Simulation summary

Compound	Symmetry	Theory	Formation energy [eV per atom]	observed
Mg-Rh-Al compound MgRh2Al	#225	r²SCAN	-0.89	-
potassium cadmium fluoride K2CdF4	#139	vdW-DF3-opt2	-2.62	-
PdBi2	Fm-3m	r²SCAN+rVV10	-0.22	-
Si2O3I2	P321	r²SCAN+rVV10	-2.05	-
AgSbSe2	#166	r²SCAN	-0.21	AgSbSe2 (Fm-3m): formation enthalpy = -91 kJ/mol (298 K, EMF)
WRu3B8	Pmm2	r²SCAN	-0.33	-
barium actinium gallium silicide BaAcGaSi3	#156	r²SCAN	-0.56	-
BaP2O5F2	C2	r²SCAN	-2.80	-
lutetium nickel iodide Lu2Ni2I	#194	r²SCAN+rVV10	-0.67	-
potassium mercury arsenide K4HgAs2	#166	r²SCAN	-0.57	-
barium niobium oxide BaNb6O16	#38	r²SCAN	-2.96	-
niobium antimonide NbSb2	#12	r²SCAN	-0.32	-
silver beryllium chloride Ag2BeCl6	#21	r²SCAN+rVV10	-0.91	-
SiBr2	#62	optB86b-vdW	-0.60	-
Ba2CdGa	Fm-3m	DFT-LDA	-0.33	-
KBC7	#38	r²SCAN	-0.13	-